Relaxed structures from a DFT study of Ta on Mo's site at the ⟨100⟩ edge dislocation in Mo (Im-3m)

They can include metastable forms and reference structures, such as a clean host or a free molecule. Learned potentials proposed many of the starting structures, and made any amorphous part.

The defect in the dipole's cell (Mo587Ta), relaxed in PBEsol with the first 382 atoms held:
588
Lattice="33.1361 0 0 0.0801 30.9729 2.2131 0 0 8.8525" pbc="T T T"
Mo 2.434 0.115 2.214
Mo 15.677 0.063 2.215
Mo 5.752 0.269 2.214
Mo 12.323 0.321 2.215
Mo 9.05 0.395 2.215
Mo 30.522 2.029 2.214
Mo 17.471 2.063 2.214
Mo 0.67 2.172 2.214
Mo 3.99 2.324 2.214
Mo 14.122 2.3 2.215
Mo 7.349 2.524 2.214
Mo 10.694 2.629 2.215
Mo 22.416 4.029 2.215
Mo 25.617 4.036 2.215
Mo 19.206 4.133 2.215
Mo 28.83 4.128 2.214
Mo 15.973 4.303 2.215
Mo 32.056 4.253 2.214
Mo 2.166 4.386 2.214
Mo 5.458 4.538 2.214
Mo 12.685 4.525 2.216
Mo 8.857 4.796 2.215
Mo 24.039 6.228 2.215
Mo 20.884 6.273 2.215
Mo 27.196 6.273 2.215
Mo 17.724 6.394 2.215
Mo 30.359 6.372 2.214
Mo 0.39 6.494 2.215
Mo 3.573 6.622 2.215
Mo 11.289 6.626 2.218
Mo 14.548 6.554 2.215
Mo 6.757 6.777 2.215
Mo 19.416 8.543 2.215
Mo 22.511 8.459 2.215
Mo 25.614 8.457 2.215
Mo 28.721 8.528 2.214
Mo 31.82 8.642 2.214
Mo 16.344 8.687 2.215
Mo 1.76 8.773 2.214
Mo 13.34 8.846 2.216
Mo 4.787 8.926 2.214
Mo 7.712 9.121 2.216
Mo 10.466 9.086 2.216
Mo 21.018 10.728 2.215
Mo 24.078 10.677 2.214
Mo 27.144 10.715 2.214
Mo 30.202 10.817 2.214
Mo 17.98 10.856 2.215
Mo 0.104 10.951 2.214
Mo 14.979 11.032 2.215
Mo 3.113 11.105 2.214
Mo 12.019 11.245 2.215
Mo 6.087 11.284 2.215
Mo 9.059 11.44 2.216
Mo 22.566 12.93 2.214
Mo 25.606 12.921 2.214
Mo 19.54 13.039 2.215
Mo 28.644 13.005 2.214
Mo 31.664 13.139 2.214
Mo 16.539 13.212 2.215
Mo 1.531 13.295 2.214
Mo 13.554 13.409 2.215
Mo 4.524 13.46 2.214
Mo 7.526 13.598 2.215
Mo 10.556 13.59 2.215
Mo 33.128 15.487 2.214
Mo 2.993 15.645 2.214
Mo 15.066 15.583 2.214
Mo 6.005 15.781 2.215
Mo 9.036 15.83 2.215
Mo 12.066 15.757 2.214
Mo 1.456 17.835 2.215
Mo 13.58 17.935 2.214
Mo 4.477 17.969 2.215
Mo 10.555 18.044 2.214
Mo 7.514 18.054 2.215
Mo 2.918 20.157 2.215
Mo 12.102 20.246 2.214
Mo 5.977 20.26 2.215
Mo 9.043 20.297 2.214
Mo 4.4 22.446 2.214
Mo 7.506 22.517 2.214
Mo 10.61 22.515 2.213
Mo 2.761 24.602 2.214
Mo 5.925 24.702 2.214
Mo 9.081 24.747 2.214
Mo 12.236 24.702 2.214
Mo 4.29 26.847 2.214
Mo 13.915 26.841 2.214
Mo 7.504 26.938 2.214
Mo 10.705 26.945 2.214
Mo 2.599 28.945 2.214
Mo 5.874 29.08 2.214
Mo 12.366 29.101 2.214
Mo 9.124 29.161 2.214
Mo 0.778 0.038 4.427
Mo 4.091 0.192 4.427
Mo 13.983 0.196 4.428
Mo 7.407 0.346 4.428
Mo 10.68 0.395 4.428
Mo 32.161 2.1 4.427
Mo 2.322 2.247 4.427
Mo 15.801 2.174 4.428
Mo 5.661 2.414 4.427
Mo 12.339 2.514 4.428
Mo 9 2.595 4.428
Mo 24.013 4.018 4.428
Mo 20.811 4.069 4.428
Mo 27.222 4.077 4.428
Mo 17.583 4.215 4.428
Mo 30.44 4.188 4.428
Mo 0.538 4.319 4.428
Mo 14.342 4.405 4.428
Mo 3.791 4.456 4.427
Mo 7.144 4.661 4.428
Mo 10.455 4.899 4.429
Mo 22.459 6.238 4.428
Mo 25.615 6.241 4.428
Mo 19.301 6.326 4.428
Mo 28.774 6.317 4.427
Mo 31.938 6.432 4.428
Mo 16.128 6.475 4.428
Mo 1.97 6.557 4.427
Mo 12.932 6.615 4.43
Mo 5.148 6.69 4.428
Mo 8.415 6.878 4.427
Mo 24.06 8.447 4.428
Mo 20.96 8.493 4.428
Mo 27.167 8.486 4.428
Mo 17.872 8.609 4.428
Mo 30.271 8.582 4.427
Mo 0.225 8.705 4.427
Mo 3.281 8.844 4.428
Mo 14.824 8.769 4.429
Mo 11.86 8.926 4.429
Mo 6.259 9.002 4.428
Mo 9.098 9.301 4.43
Mo 22.546 10.692 4.428
Mo 25.611 10.685 4.427
Mo 19.496 10.786 4.428
Mo 28.675 10.76 4.427
Mo 16.474 10.94 4.428
Mo 31.725 10.88 4.427
Mo 1.613 11.026 4.427
Mo 13.495 11.123 4.428
Mo 4.602 11.191 4.428
Mo 7.555 11.398 4.428
Mo 10.557 11.389 4.429
Mo 24.086 12.912 4.427
Mo 21.05 12.973 4.428
Mo 27.127 12.953 4.427
Mo 18.036 13.118 4.428
Mo 30.156 13.068 4.427
Mo 0.031 13.216 4.427
Mo 15.046 13.31 4.428
Mo 3.028 13.378 4.427
Mo 6.022 13.54 4.428
Mo 12.062 13.508 4.428
Mo 9.043 13.622 4.428
Mo 31.628 15.407 4.428
Mo 16.56 15.487 4.427
Mo 1.492 15.567 4.427
Mo 4.498 15.715 4.428
Mo 13.567 15.676 4.427
Mo 7.518 15.821 4.428
Mo 10.553 15.811 4.428
Mo 2.965 17.906 4.428
Mo 15.084 17.856 4.427
Mo 5.994 18.022 4.428
Mo 12.071 18.002 4.427
Mo 9.035 18.062 4.428
Mo 1.396 20.094 4.428
Mo 4.446 20.214 4.428
Mo 13.624 20.189 4.427
Mo 7.51 20.289 4.427
Mo 10.575 20.283 4.427
Mo 2.85 22.392 4.428
Mo 5.954 22.488 4.427
Mo 9.06 22.527 4.427
Mo 12.161 22.481 4.427
Mo 4.346 24.657 4.427
Mo 7.506 24.734 4.427
Mo 10.661 24.736 4.427
Mo 2.68 26.786 4.427
Mo 5.898 26.898 4.427
Mo 12.31 26.905 4.427
Mo 9.107 26.956 4.427
Mo 4.24 29.016 4.427
Mo 14.005 29.014 4.428
Mo 7.503 29.132 4.427
Mo 10.745 29.151 4.428
Mo 2.434 0.115 6.641
Mo 15.677 0.063 6.641
Mo 5.753 0.269 6.64
Mo 12.323 0.321 6.641
Mo 9.05 0.395 6.641
Mo 30.522 2.029 6.641
Mo 17.471 2.063 6.641
Mo 0.67 2.172 6.641
Mo 3.99 2.324 6.64
Mo 14.122 2.3 6.641
Mo 7.349 2.524 6.641
Mo 10.694 2.629 6.641
Mo 22.416 4.029 6.641
Mo 25.617 4.036 6.641
Mo 19.206 4.133 6.641
Mo 28.83 4.128 6.641
Mo 15.973 4.303 6.641
Mo 32.056 4.253 6.641
Mo 2.166 4.386 6.641
Mo 5.458 4.538 6.64
Mo 12.685 4.525 6.642
Mo 8.857 4.797 6.641
Mo 24.039 6.228 6.641
Mo 20.884 6.273 6.641
Mo 27.196 6.273 6.641
Mo 17.724 6.394 6.641
Mo 30.359 6.372 6.64
Mo 0.39 6.494 6.641
Mo 3.573 6.622 6.641
Mo 11.289 6.626 6.643
Mo 14.548 6.554 6.642
Mo 6.757 6.777 6.641
Mo 19.416 8.543 6.641
Mo 22.511 8.459 6.641
Mo 25.614 8.457 6.641
Mo 28.721 8.528 6.641
Mo 31.82 8.642 6.64
Mo 16.344 8.687 6.642
Mo 1.76 8.773 6.64
Mo 13.34 8.846 6.643
Mo 4.787 8.926 6.641
Mo 7.712 9.121 6.642
Mo 10.466 9.086 6.643
Mo 21.018 10.728 6.641
Mo 24.078 10.677 6.641
Mo 27.144 10.715 6.64
Mo 30.202 10.817 6.64
Mo 17.98 10.856 6.641
Mo 0.104 10.951 6.64
Mo 14.979 11.032 6.641
Mo 3.113 11.105 6.64
Mo 12.019 11.245 6.641
Mo 6.087 11.284 6.641
Mo 9.059 11.44 6.642
Mo 22.566 12.93 6.641
Mo 25.606 12.921 6.64
Mo 19.54 13.039 6.641
Mo 28.644 13.005 6.64
Mo 31.664 13.139 6.64
Mo 16.539 13.212 6.641
Mo 1.531 13.295 6.64
Mo 13.554 13.409 6.641
Mo 4.524 13.46 6.64
Mo 7.526 13.598 6.641
Mo 10.556 13.59 6.641
Mo 33.128 15.487 6.64
Mo 2.993 15.645 6.641
Mo 15.066 15.583 6.64
Mo 6.005 15.781 6.641
Mo 9.036 15.83 6.641
Mo 12.066 15.757 6.641
Mo 1.456 17.835 6.641
Mo 13.58 17.935 6.64
Mo 4.477 17.969 6.641
Mo 10.555 18.044 6.64
Mo 7.514 18.054 6.641
Mo 2.918 20.157 6.641
Mo 12.102 20.246 6.64
Mo 5.977 20.26 6.641
Mo 9.043 20.297 6.64
Mo 4.4 22.446 6.641
Mo 7.506 22.517 6.64
Mo 10.61 22.515 6.64
Mo 2.761 24.602 6.641
Mo 5.925 24.702 6.64
Mo 9.081 24.747 6.64
Mo 12.236 24.702 6.64
Mo 4.29 26.847 6.64
Mo 13.915 26.841 6.64
Mo 7.504 26.938 6.64
Mo 10.705 26.945 6.64
Mo 2.599 28.945 6.64
Mo 5.874 29.08 6.64
Mo 12.366 29.101 6.641
Mo 9.124 29.161 6.64
Mo 0.778 0.038 8.854
Mo 4.091 0.192 8.854
Mo 13.983 0.196 8.854
Mo 7.407 0.346 8.854
Mo 10.68 0.395 8.855
Mo 32.161 2.1 8.854
Mo 2.322 2.247 8.854
Mo 15.801 2.174 8.855
Mo 5.661 2.414 8.854
Mo 12.339 2.514 8.855
Mo 9 2.595 8.855
Mo 24.013 4.018 8.855
Mo 20.811 4.069 8.854
Mo 27.222 4.077 8.854
Mo 17.583 4.215 8.854
Mo 30.44 4.188 8.854
Mo 0.538 4.319 8.854
Mo 14.341 4.405 8.855
Mo 3.791 4.456 8.854
Mo 7.144 4.661 8.855
Mo 10.456 4.897 8.856
Mo 22.459 6.238 8.855
Mo 25.615 6.241 8.855
Mo 19.301 6.326 8.855
Mo 28.774 6.317 8.854
Mo 31.938 6.432 8.855
Mo 16.128 6.475 8.855
Mo 1.97 6.557 8.854
Mo 12.932 6.615 8.857
Mo 5.148 6.69 8.855
Mo 8.415 6.878 8.854
Mo 24.06 8.447 8.855
Mo 20.96 8.493 8.855
Mo 27.167 8.486 8.854
Mo 17.872 8.609 8.855
Mo 30.271 8.582 8.854
Mo 0.225 8.705 8.854
Mo 3.281 8.844 8.854
Mo 14.824 8.769 8.856
Mo 11.86 8.926 8.856
Mo 6.259 9.002 8.855
Mo 9.098 9.301 8.856
Mo 22.546 10.692 8.854
Mo 25.611 10.685 8.854
Mo 19.496 10.786 8.855
Mo 28.675 10.76 8.854
Mo 16.474 10.94 8.855
Mo 31.725 10.88 8.854
Mo 1.613 11.026 8.854
Mo 13.495 11.123 8.855
Mo 4.602 11.192 8.854
Mo 7.555 11.398 8.854
Mo 10.557 11.389 8.855
Mo 24.086 12.912 8.854
Mo 21.05 12.973 8.854
Mo 27.127 12.953 8.854
Mo 18.036 13.118 8.855
Mo 30.156 13.068 8.854
Mo 0.031 13.216 8.854
Mo 15.046 13.31 8.855
Mo 3.028 13.378 8.854
Mo 6.022 13.54 8.855
Mo 12.062 13.508 8.855
Mo 9.043 13.622 8.855
Mo 31.628 15.407 8.854
Mo 16.56 15.487 8.854
Mo 1.492 15.567 8.854
Mo 4.498 15.715 8.855
Mo 13.567 15.676 8.854
Mo 7.518 15.821 8.855
Mo 10.553 15.811 8.854
Mo 2.965 17.906 8.854
Mo 15.084 17.856 8.854
Mo 5.994 18.022 8.855
Mo 12.071 18.002 8.854
Mo 9.035 18.062 8.854
Mo 1.396 20.094 8.855
Mo 4.446 20.214 8.854
Mo 13.624 20.189 8.854
Mo 7.51 20.289 8.854
Mo 10.575 20.283 8.854
Mo 2.85 22.392 8.854
Mo 5.954 22.488 8.854
Mo 9.06 22.527 8.854
Mo 12.161 22.481 8.854
Mo 4.346 24.657 8.854
Mo 7.506 24.734 8.854
Mo 10.661 24.736 8.853
Mo 2.68 26.786 8.854
Mo 5.898 26.898 8.854
Mo 12.31 26.905 8.854
Mo 9.107 26.956 8.854
Mo 4.24 29.016 8.854
Mo 14.005 29.014 8.854
Mo 7.503 29.132 8.854
Mo 10.745 29.151 8.854
Mo 23.998 1.819 2.215
Mo 20.753 1.879 2.214
Mo 27.248 1.894 2.215
Mo 24.085 15.14 2.214
Mo 21.054 15.214 2.215
Mo 27.118 15.19 2.214
Mo 30.129 15.329 2.214
Mo 18.054 15.391 2.214
Mo 22.564 17.377 2.215
Mo 25.596 17.368 2.216
Mo 28.598 17.513 2.215
Mo 19.566 17.565 2.215
Mo 31.59 17.68 2.215
Mo 16.582 17.764 2.214
Mo 24.065 19.519 2.224
Mo 21.106 19.73 2.214
Mo 27.036 19.686 2.216
Mo 18.144 19.941 2.214
Mo 30.008 19.869 2.216
Mo 33.017 20.024 2.215
Mo 15.141 20.119 2.213
Mo 22.667 21.897 2.207
Mo 25.412 21.858 2.209
Mo 28.332 22.05 2.213
Mo 19.789 22.125 2.21
Mo 31.358 22.202 2.214
Mo 1.299 22.333 2.215
Mo 16.78 22.288 2.213
Mo 13.707 22.431 2.214
Mo 26.362 24.198 2.233
Mo 21.819 24.329 2.229
Mo 18.577 24.42 2.212
Mo 29.547 24.353 2.211
Mo 32.729 24.481 2.214
Mo 15.399 24.58 2.213
Mo 24.203 26.19 2.213
Mo 27.65 26.436 2.217
Mo 20.448 26.452 2.22
Mo 30.947 26.588 2.213
Mo 1.061 26.721 2.214
Mo 17.156 26.671 2.214
Mo 22.415 28.379 2.23
Mo 25.756 28.448 2.216
Mo 29.123 28.648 2.214
Mo 19.004 28.677 2.213
Mo 32.447 28.801 2.214
Mo 15.652 28.91 2.214
Mo 24.071 30.591 2.215
Mo 20.794 30.666 2.214
Mo 27.364 30.702 2.214
Mo 17.442 30.912 2.214
Mo 30.684 30.857 2.214
Mo 22.376 1.831 4.428
Mo 25.619 1.844 4.428
Mo 19.113 1.965 4.426
Mo 28.882 1.958 4.428
Mo 22.567 15.161 4.427
Mo 25.604 15.15 4.427
Mo 19.553 15.298 4.428
Mo 28.624 15.258 4.427
Mo 24.078 17.344 4.427
Mo 27.101 17.43 4.427
Mo 21.059 17.465 4.427
Mo 30.095 17.595 4.428
Mo 18.075 17.664 4.427
Mo 33.09 17.759 4.428
Mo 22.564 19.582 4.426
Mo 25.569 19.571 4.427
Mo 28.521 19.782 4.427
Mo 19.628 19.85 4.427
Mo 31.508 19.95 4.428
Mo 16.648 20.035 4.427
Mo 24.028 21.663 4.425
Mo 21.27 22.044 4.426
Mo 26.861 21.964 4.427
Mo 29.836 22.132 4.427
Mo 18.302 22.203 4.426
Mo 32.893 22.27 4.428
Mo 15.251 22.365 4.427
Mo 24.671 24.101 4.429
Mo 27.958 24.285 4.427
Mo 20.182 24.351 4.425
Mo 31.141 24.418 4.428
Mo 1.179 24.543 4.427
Mo 16.995 24.499 4.427
Mo 13.821 24.648 4.427
Mo 22.626 26.1 4.426
Mo 25.951 26.316 4.428
Mo 29.32 26.516 4.428
Mo 18.789 26.569 4.427
Mo 32.579 26.655 4.427
Mo 15.54 26.759 4.427
Mo 24.108 28.391 4.427
Mo 20.768 28.48 4.427
Mo 27.449 28.558 4.428
Mo 30.793 28.725 4.428
Mo 17.322 28.8 4.427
Mo 0.957 28.873 4.427
Mo 22.438 30.6 4.427
Mo 25.714 30.63 4.427
Mo 19.133 30.784 4.427
Mo 29.027 30.78 4.428
Mo 32.341 30.935 4.427
Mo 23.999 1.819 6.641
Mo 20.753 1.88 6.641
Mo 27.248 1.894 6.641
Mo 24.085 15.14 6.64
Mo 21.053 15.214 6.64
Mo 27.117 15.19 6.64
Mo 30.129 15.329 6.641
Mo 18.054 15.391 6.641
Mo 22.564 17.377 6.638
Mo 25.596 17.368 6.638
Mo 28.598 17.513 6.641
Mo 19.566 17.565 6.639
Mo 31.59 17.68 6.641
Mo 16.581 17.764 6.64
Mo 24.065 19.519 6.629
Mo 21.106 19.73 6.64
Mo 27.036 19.686 6.638
Mo 18.144 19.941 6.639
Mo 30.008 19.869 6.641
Mo 33.016 20.024 6.642
Mo 15.141 20.119 6.641
Mo 22.667 21.898 6.643
Mo 25.412 21.858 6.643
Mo 19.789 22.125 6.641
Mo 28.332 22.05 6.642
Mo 31.358 22.202 6.641
Mo 1.299 22.333 6.641
Mo 16.78 22.288 6.641
Mo 13.707 22.431 6.64
Mo 26.363 24.198 6.622
Mo 21.818 24.329 6.62
Mo 18.577 24.42 6.64
Mo 29.547 24.353 6.644
Mo 32.729 24.481 6.641
Mo 15.399 24.58 6.64
Mo 24.203 26.191 6.642
Mo 27.65 26.436 6.638
Mo 20.447 26.451 6.632
Mo 30.947 26.588 6.641
Mo 1.061 26.721 6.64
Mo 17.156 26.671 6.64
Mo 22.415 28.379 6.624
Mo 25.756 28.449 6.639
Mo 29.123 28.648 6.641
Mo 19.004 28.678 6.641
Mo 32.447 28.801 6.641
Mo 15.652 28.91 6.641
Mo 24.071 30.591 6.64
Mo 20.794 30.667 6.64
Mo 27.364 30.702 6.642
Mo 17.442 30.912 6.641
Mo 30.684 30.858 6.641
Mo 22.376 1.831 8.853
Mo 25.619 1.844 8.854
Mo 19.113 1.965 8.854
Mo 28.881 1.958 8.854
Mo 25.605 15.149 8.853
Mo 22.567 15.159 8.853
Mo 19.553 15.297 8.854
Mo 28.624 15.258 8.853
Mo 24.079 17.341 8.853
Mo 27.103 17.428 8.853
Mo 21.056 17.456 8.853
Mo 30.095 17.596 8.854
Mo 18.074 17.663 8.853
Mo 33.09 17.758 8.854
Mo 25.578 19.548 8.854
Mo 22.558 19.56 8.853
Mo 28.52 19.786 8.854
Mo 19.63 19.852 8.853
Mo 16.649 20.034 8.853
Mo 31.508 19.95 8.854
Mo 24.02 21.569 8.852
Mo 26.852 21.973 8.853
Mo 21.28 22.056 8.852
Mo 29.837 22.129 8.854
Mo 18.305 22.203 8.852
Mo 32.894 22.27 8.854
Mo 15.252 22.366 8.853
Ta 24.548 24.084 8.854
Mo 27.944 24.287 8.854
Mo 20.2 24.357 8.852
Mo 31.138 24.417 8.854
Mo 1.178 24.542 8.853
Mo 17.002 24.501 8.853
Mo 13.823 24.648 8.853
Mo 22.508 26.201 8.852
Mo 25.952 26.313 8.853
Mo 29.319 26.517 8.854
Mo 18.801 26.569 8.853
Mo 32.578 26.654 8.853
Mo 15.543 26.76 8.854
Mo 24.101 28.397 8.854
Mo 20.773 28.485 8.853
Mo 27.444 28.552 8.854
Mo 30.79 28.725 8.854
Mo 17.326 28.799 8.854
Mo 0.957 28.873 8.854
Mo 22.439 30.594 8.853
Mo 25.711 30.627 8.854
Mo 19.133 30.785 8.854
Mo 29.026 30.781 8.854
Mo 32.341 30.936 8.854
